Simulation summary

Crystal & System & Method & Remark & Result \\
\hline
amorphous InGaZnO4 (cooled at 270 K/ps) & O atom (bonded to 2 In and 1 Zn; 3.43 Å from the defect) at interstitial H (charge -1; as H on metal; nearest metals Zn at 1.7 Å, Zn at 1.7 Å, Zn at 2.4 Å, Zn at 2.5 Å and Zn at 3.0 Å) & r2SCAN meta-GGA & such values missed their lab check; a learned potential made the glass; usually not the lowest form at this charge & quadrupole coupling C_Q of ¹⁷O 5.55 MHz; field-gradient asymmetry η 0.30 \\
a-InGaZnO (In:Ga:Zn = 1:3:2) & O atom (bonded to 3 Ga and 1 Zn; 2.85 Å from the defect) at interstitial H (charge -1; as H on metal; nearest metals Ga at 1.6 Å, Zn at 1.8 Å, Ga at 3.0 Å, Ga at 3.3 Å and Zn at 3.4 Å) & r2SCAN meta-GGA & such values missed their lab check; a learned potential made the glass; usually not the lowest form at this charge & quadrupole coupling C_Q of ¹⁷O 1.73 MHz; field-gradient asymmetry η 0.48 \\
a-InGaZnO (In:Ga:Zn = 1:3:6) & O atom (bonded to 4 Zn; 2.73 Å from the defect) at interstitial H (charge -1; as H on metal; nearest metals Zn at 1.6 Å, Zn at 1.7 Å, Zn at 2.7 Å, Zn at 3.0 Å and Zn at 3.0 Å) & HSE06 on r2SCAN geometries & such values missed their lab check; a learned potential made the glass; usually not the lowest form at this charge & quadrupole coupling C_Q of ¹⁷O 2.29 MHz \\
amorphous In-Ga-Zn oxide (In:Ga:Zn = 4:1:1) & O atom (bonded to 3 In at 2.13 to 2.21 Å), defect-free, quenched sample 1 & LAK on r2SCAN geometries & such values missed their lab check; a learned potential made the glass & quadrupole coupling C_Q of ¹⁷O 3.23 MHz \\